First-principles data

optPBE-vdW gives AgCuIn₂SeSTe₂ (P1, triclinic) a formation energy referenced to the C2 phases of AgCuIn₂Se₂Te₂ and AgCuIn₂S₂Te₂ of -1.093 meV atom⁻¹.